First-principles data

We ran ωB97M-V/SMD//B3LYP-D4 on the aq. reaction producing SiH3(OH) + Si(OH)(OSiH3)3 from H2O + Si(OSiH3)4 (undissociated molecules at 1 mol/L in pure water, no explicit solvent) (remark: checked against only a few measurements) and found that its Gibbs energy of reaction at 25 °C is 7.6 kJ/mol and its electronic energy of reaction is 19.2 kJ/mol. We ran ωB97M-V/C-PCM//B3LYP-D4 on the aqueous reaction H2O + H10O7Si5 (SMILES O[Si]1(O)O[SiH2]O[SiH2]O[SiH2]O[SiH2]O1) → Si(OH)3(OSiH2OSiH2OSiH2OSiH2OH) (undissociated molecules at 1 mol/L in pure water, no explicit solvent) (remark: checked against only a few measurements) and found that its Gibbs energy of reaction at 25 °C is 24.4 kJ/mol. We ran DLPNO-CCSD(T)/CBS//B3LYP-D4 plus ωB97M-V/SMD solvation on the aq. reaction producing NH3 + SiF(OH)2(NH2) from HF + Si(OH)2(NH2)2 (undissociated molecules at 1 mol/L in pure water, no explicit solvent) (remark: checked against only a few measurements; the continuum hydrates HF too weakly) and found that its Gibbs energy of reaction at 25 °C is -85.8 kJ/mol. When HBr + Ge(OH)3(OGe(OH)3) → GeBr(OH)3 + Ge(OH)4 (in water) (undissociated molecules at 1 mol/L in pure water, no explicit solvent) is calculated with PBE0-D3(BJ)/SMD//B3LYP-D4 (remark: checked against only a few measurements), the Gibbs energy of reaction at 25 °C is -44.1 kJ/mol. When the aqueous reaction NH2OH + GeH2(SiH3)2 → GeH2(ONH2)(SiH3) + SiH4 (undissociated molecules at 1 mol/L in pure water, no explicit solvent) is calculated with r²SCAN-D4/SMD//B3LYP-D4 (remark: checked against only a few measurements), the Gibbs energy of reaction at 25 °C is 7.8 kJ/mol. We ran ωB97M-V/C-PCM//B3LYP-D4 on the aqueous reaction H2O + Al(OH)2(OAl(OH)2(H2O))(H2O) → Al(OH)3(H2O) + Al(OH)3(H2O) (undissociated molecules at 1 mol/L in pure water, no explicit solvent) (remark: checked against only a few measurements) and found that its Gibbs energy of reaction at 25 °C is 46.8 kJ/mol. We ran PBE0-D3(BJ)/SMD//B3LYP-D4 on the aq. reaction producing H2O + GeH(GeH3)(SiH3)(OGeH3) from H2O2 + GeH(GeH3)2(SiH3) (undissociated molecules at 1 mol/L in pure water, no explicit solvent) (remark: checked against only a few measurements) and found that its Gibbs energy of reaction at 25 °C is -316.5 kJ/mol. When the aq. reaction producing CH4 + Si(OH)2(CH3)2 from Si(OH)(CH3)3 + H2O (undissociated molecules at 1 mol/L in pure water, no explicit solvent) is calculated with DLPNO-CCSD(T)/CBS//B3LYP-D4 plus ωB97M-V/SMD solvation (remark: checked against only a few measurements), the Gibbs energy of reaction at 25 °C is -105.1 kJ/mol. When the aq. reaction producing SiH3(NH2) + Si(OH)2(OSiH3)2 from H2O + Si(OH)(OSiH3)2(NHSiH3) (undissociated molecules at 1 mol/L in pure water, no explicit solvent) is calculated with ωB97M-V/C-PCM//B3LYP-D4 (remark: checked against only a few measurements), the Gibbs energy of reaction at 25 °C is -40.8 kJ/mol. When HCl + Sn(OH)3(OSn(OH)3) → SnCl(OH)3 + Sn(OH)4 (in water) (undissociated molecules at 1 mol/L in pure water, no explicit solvent) is calculated with PBE0-D3(BJ)/SMD//B3LYP-D4 (remark: checked against only a few measurements), the Gibbs energy of reaction at 25 °C is -70.0 kJ/mol. When the aq. reaction producing Si(OH)2(ONH2)(SiH3) + SiH4 from NH2OH + Si(OH)2(SiH3)2 (undissociated molecules at 1 mol/L in pure water, no explicit solvent) is calculated with DLPNO-CCSD(T)/CBS//B3LYP-D4 plus ωB97M-V/SMD solvation (remark: checked against only a few measurements), the Gibbs energy of reaction at 25 °C is -112.3 kJ/mol. When the aq. reaction producing HCl + SiF2(SiH3)(OSiH3) from SiF2(SiH3)2 + HOCl (undissociated molecules at 1 mol/L in pure water, no explicit solvent) is calculated with r²SCAN-D4/SMD//B3LYP-D4 (remark: checked against only a few measurements), the Gibbs energy of reaction at 25 °C is -457.3 kJ/mol. We ran r²SCAN-D4/SMD//B3LYP-D4 on the aq. reaction producing CH4 + SiF(OH)2(OSiH3) from Si(OH)2(CH3)(OSiH3) + HF (undissociated molecules at 1 mol/L in pure water, no explicit solvent) (remark: checked against only a few measurements; the continuum hydrates HF too weakly) and found that its Gibbs energy of reaction at 25 °C is -138.4 kJ/mol. We ran PBE0-D3(BJ)/SMD//B3LYP-D4 on the aqueous reaction HF + Si(OH)3(OHf(OH)3) → Si(OH)4 + HfF(OH)3 (undissociated molecules at 1 mol/L in pure water, no explicit solvent) (remark: checked against only a few measurements; the continuum hydrates HF too weakly) and found that its Gibbs energy of reaction at 25 °C is -38.3 kJ/mol. When the aqueous reaction H2O + [SiF3(OB(OH)3)]⁻ → [B(OH)4]⁻ + SiF3(OH) (undissociated molecules at 1 mol/L in pure water, no explicit solvent) is calculated with ωB97M-V/SMD//B3LYP-D4 (remark: checked against only a few measurements), the Gibbs energy of reaction at 25 °C is 27.5 kJ/mol and the electronic energy of reaction is 45.6 kJ/mol. When the formation of AlFCl(OH)(H2O) and Al(OH)3(H2O) from HCl and Al(OH)2(OAlF(OH)(H2O))(H2O) in aqueous solution (undissociated molecules at 1 mol/L in pure water, no explicit solvent) is calculated with DLPNO-CCSD(T)/CBS//B3LYP-D4 plus ωB97M-V/SMD solvation (remark: checked against only a few measurements), the Gibbs energy of reaction at 25 °C is -0.1 kJ/mol. When NH3 + Si(NH2)3(N(SiH3)2) → Si(NH2)4 + SiH3(NHSiH3) (in water) (undissociated molecules at 1 mol/L in pure water, no explicit solvent) is calculated with DLPNO-CCSD(T)/CBS//B3LYP-D4 plus ωB97M-V/SMD solvation (remark: checked against only a few measurements), the Gibbs energy of reaction at 25 °C is 10.7 kJ/mol. When the aqueous reaction H3PO4 + Si(OH)3(OHf(OH)3) → P(O)(OH)2(OHf(OH)3) + Si(OH)4 (undissociated molecules at 1 mol/L in pure water, no explicit solvent) is calculated with ωB97M-V/SMD//B3LYP-D4 (remark: checked against only a few measurements), the Gibbs energy of reaction at 25 °C is -10.0 kJ/mol and the electronic energy of reaction is -18.9 kJ/mol. When the aqueous reaction SiHF2(GeH3) + H2O2 → SiHF2(OGeH3) + H2O (undissociated molecules at 1 mol/L in pure water, no explicit solvent) is calculated with LC-ωPBE-D3(BJ)/SMD//B3LYP-D4 (remark: checked against only a few measurements), the Gibbs energy of reaction at 25 °C is -472.8 kJ/mol. We ran LC-ωPBE-D3(BJ)/SMD//B3LYP-D4 on the aq. reaction producing SiHF(GeH3)2 + GeH4 from HF + SiH(GeH3)3 (undissociated molecules at 1 mol/L in pure water, no explicit solvent) (remark: checked against only a few measurements; the continuum hydrates HF too weakly) and found that its Gibbs energy of reaction at 25 °C is -71.2 kJ/mol. We ran ωB97M-V/SMD//B3LYP-D4 on the aq. reaction producing SiH(OH)(GeH3)2 + H2 from H2O + SiH2(GeH3)2 (undissociated molecules at 1 mol/L in pure water, no explicit solvent) (remark: checked against only a few measurements) and found that its Gibbs energy of reaction at 25 °C is -44.1 kJ/mol and its electronic energy of reaction is -31.4 kJ/mol. When the formation of Zn(OH)(ONH2)(H2O)2 and Zn(OH)2(H2O)2 from NH2OH and Zn(OH)(OZn(OH)(H2O)2)(H2O)2 in aqueous solution (undissociated molecules at 1 mol/L in pure water, no explicit solvent) is calculated with ωB97M-V/C-PCM//B3LYP-D4 (remark: checked against only a few measurements), the Gibbs energy of reaction at 25 °C is 72.7 kJ/mol. We ran LC-ωPBE-D3(BJ)/SMD//B3LYP-D4 on the aqueous reaction H2O2 + Si(SiH3)3(SiH2OH) → H2O + Si(SiH3)3(OSiH2OH) (undissociated molecules at 1 mol/L in pure water, no explicit solvent) (remark: checked against only a few measurements) and found that its Gibbs energy of reaction at 25 °C is -486.9 kJ/mol. When the aq. reaction producing GeH(OH)(SiH3)2 + SiH4 from H2O + GeH(SiH3)3 (undissociated molecules at 1 mol/L in pure water, no explicit solvent) is calculated with PBE0-D3(BJ)/SMD//B3LYP-D4 (remark: checked against only a few measurements), the Gibbs energy of reaction at 25 °C is 21.6 kJ/mol. We ran PBE0-D3(BJ)/SMD//B3LYP-D4 on H3PO4 + GaCl2(SbH2)(H2O) → P(O)(OH)2(OGaCl2(H2O)) + SbH3 in water (undissociated molecules at 1 mol/L in pure water, no explicit solvent) (remark: checked against only a few measurements) and found that its Gibbs energy of reaction at 25 °C is -11.8 kJ/mol. When the reaction Si(CH3)3(OSi(OH)3) + NH3 = Si(CH3)3(NH2) + Si(OH)4 (aqueous, as written) (undissociated molecules at 1 mol/L in pure water, no explicit solvent) is calculated with ωB97M-V/SMD//B3LYP-D4 (remark: checked against only a few measurements), the Gibbs energy of reaction at 25 °C is 57.7 kJ/mol and the electronic energy of reaction is 66.4 kJ/mol. We ran ωB97M-V/C-PCM//B3LYP-D4 on the aqueous reaction HF + In(OH)2(OIn(OH)2(H2O))(H2O) → InF(OH)2(H2O) + In(OH)3(H2O) (undissociated molecules at 1 mol/L in pure water, no explicit solvent) (remark: checked against only a few measurements) and found that its Gibbs energy of reaction at 25 °C is -0.2 kJ/mol. When the aqueous reaction HF + SiBr(SiH3)3 → HBr + SiF(SiH3)3 (undissociated molecules at 1 mol/L in pure water, no explicit solvent) is calculated with PBE0-D3(BJ)/SMD//B3LYP-D4 (remark: checked against only a few measurements; the continuum hydrates HF too weakly), the Gibbs energy of reaction at 25 °C is 5.1 kJ/mol. When the reaction Ta(O)(OH)2(OTa(O)(OH)2) + H2O = 2 Ta(O)(OH)3 in aqueous medium (undissociated molecules at 1 mol/L in pure water, no explicit solvent) is calculated with r²SCAN-D4/SMD//B3LYP-D4 (remark: checked against only a few measurements), the Gibbs energy of reaction at 25 °C is 5.2 kJ/mol. When the aq. reaction producing H2O + Ge(OH)3(OSnH3) from H2O2 + Ge(OH)3(SnH3) (undissociated molecules at 1 mol/L in pure water, no explicit solvent) is calculated with LC-ωPBE-D3(BJ)/SMD//B3LYP-D4 (remark: checked against only a few measurements), the Gibbs energy of reaction at 25 °C is -356.7 kJ/mol. When the aq. reaction producing HCl + Si(OOH)(SiH3)3 from H2O2 + SiCl(SiH3)3 (undissociated molecules at 1 mol/L in pure water, no explicit solvent) is calculated with DLPNO-CCSD(T)/CBS//B3LYP-D4 plus ωB97M-V/SMD solvation (remark: checked against only a few measurements), the Gibbs energy of reaction at 25 °C is 35.4 kJ/mol. When the aq. reaction producing HCl + SiH3F from HF + SiH3Cl (undissociated molecules at 1 mol/L in pure water, no explicit solvent) is calculated with r²SCAN-D4/SMD//B3LYP-D4 (remark: checked against only a few measurements; the continuum hydrates HF too weakly), the Gibbs energy of reaction at 25 °C is -27.5 kJ/mol.